{"formula": "Ba12In3O4", "sg": "Im-3", "xc": "r²SCAN+rVV10", "average atomic basin volume of barium from Bader analysis [Å3]": 34.4, "average atomic basin volume of indium from Bader analysis [Å3]": 59.2, "average atomic basin volume of oxygen from Bader analysis [Å3]": 16.9}